Computed values

compound, symmetry, system, theory, remark, result, measured
Al2FeCo3, P-3m1, -, PBEsol, -, magnetic moment 0.83 μB per atom, -
orthorhombic FeCoN (100) surface, Pmn21, 5.6 Å thick film, PBE, -, work function φ 4.60 eV, -
InGaAlN3, P3m1, "neutral N vacancy (next to 3 Ga and 1 In), 24-atom cell", PBE+D3(BJ), doubtful, net spin magnetization integrated over the cell 0.116 μB; largest local spin magnetic moment μ_spin 0.010 μB, -
trigonal Ga2PAs (11-20) surface, P3m1, 3.9 Å thick film, PBEsol, -, average distance from each atom to its closest neighbor 2.315 Å; vertical distance between the film's topmost and bottommost nuclei 2.549 Å; shortest interatomic distance 2.285 Å, -
TaNbO5, Pm, "Zr substituting for Nb, 1 in 4", PBE, -, unit cell dimension a 3.888 Å; b lattice parameter 3.900 Å; lattice constant c 6.852 Å; average bond length at the dopant site (6 nearest neighbors) 2.103 Å; per-atom volume change ΔV/V_0 1.720 %, -
hexagonal HfNi3 (0001) surface, P63/mmc, 12.9 Å thick film, PBEsol, doubtful: it includes the strain energy of another functional's geometry, E_surf 2.30 J/m², -
monoclinic Sb4Se3Te3, Cm, "2D slab, N = 2 layers", LDA, doubtful, conduction band minimum below the vacuum level 4.63 eV, -
zinc-blende GaBi, F-43m, -, PBEsol, -, unit cell dimension a 6.327 Å; mass per unit volume 7.311 g cm⁻³; average distance from each atom to its closest neighbor 2.739 Å; shortest interatomic distance 2.739 Å, -
monoclinic K2TlLi3I3Br3, Cm, -, PBEsol, -, direction-averaged hole mass m_h (harmonic mean) 0.900 m_0; Hill-averaged shear modulus G_H 7.59 GPa; VRH Young's modulus 20.15 GPa; maximum phonon frequency at Γ (simulation cell) 237.3 cm-1; Poisson's ratio ν_H in the Hill approximation 0.327; longitudinal wave speed c_L in a polycrystal 2.631 km/s, -
tetragonal SnGeSb2 (110) surface, I-42d, 11.5 Å thick film, PBEsol, -, work function φ 4.16 eV, -
orthorhombic WNb (100) surface, Cmmm, 11.2 Å thick film, LDA, -, E_surf 3.77 J/m², -
tetragonal MnCuInAl, P4mm, -, SevenNet-0 (machine-learned potential), without LO-TO splitting, highest optical phonon frequency at Γ 299 cm-1, -
tetragonal lithium nitridoborate, I41/amd, "point defect Va_Li^× (8-fold site), 24 atoms per supercell", r2SCAN, "doubtful: the moment doesn't fit the electron count, so bands are partly filled on this k-mesh", net spin magnetization integrated over the cell 0.502 μB; largest local spin magnetic moment μ_spin 0.108 μB, -
LaIr2Si2, I4/mmm, -, r2SCAN, -, D(E) averaged from about 0.2 eV below to about 0.2 eV above E_F 0.331 states/eV per atom, -
theta-Al2Cu, I4/mcm, "(100) surface, 9.0 Å film", r2SCAN, -, calculated band-gap energy 0.00 eV, "bulk Al2Cu (Al2Cu type, I4/mcm): band gap = 0 eV (a metal, no gap)"
monoclinic GeSn3Si2N8, Pm, -, PET-OMat-S (machine-learned potential), -, Debye characteristic temperature from elastic data 444.8 K, -
rhombohedral YLu3O6, R3, -, PBEsol, -, formation energy from the elements -3.55 eV/atom, -
Al4Te2SeS, -, sheet, HSE06+D3(BJ), -, conduction band minimum below the vacuum level 3.62 eV, -
glaserite-type K3NaSe2O8, -, "point defect Te_Se, 1 of 6 replaced", HSEsol, -, calculated widest band gap in the vicinity of the Fermi level 5.271 eV; calculated E_LUMO − E_HOMO 5.271 eV, -
orthorhombic SnGeO4, Cmmm, -, rSCAN, -, calculated band-gap energy 1.94 eV, -
monoclinic In4P3As (010) surface, Cm, 10.5 Å thick film, PBEsol, -, E_surf 0.58 J/m², -
hexagonal TaSnS2 (11-20) surface, P63/mmc, 4.9 Å thick film, PBEsol, -, average distance from each atom to its closest neighbor 2.488 Å; vertical distance between the film's topmost and bottommost nuclei 3.566 Å; shortest interatomic distance 2.358 Å, -
rock salt aluminum arsenide, -, -, PBE+D3(BJ), -, D(E) averaged from about 0.4 eV below to about 0.4 eV above E_F 0.363 states/eV per atom, -
monoclinic Hf2SSeTe2, Cm, "2D slab, 1-layer-thick film", rev-vdW-DF2, doubtful, D(E) averaged from about 0.2 eV below to about 0.2 eV above E_F 0.143 states/eV per atom, -